{"formula": "bare Si(100)-p(2×2) surface with asymmetric dimers", "case": "one impact of a neutral 12 eV He atom, incident along the normal, on a line that passes 1.79 Å from Si at the top and 0.84 Å from Si 1.4 Å below the top, slab at 0 K, at the moment of the greatest force on the projectile", "xc": "r2SCAN", "remark": "not checked against measurements; one trajectory, not a mean", "PE vs. resting slab + distant projectile [eV]": 5.99}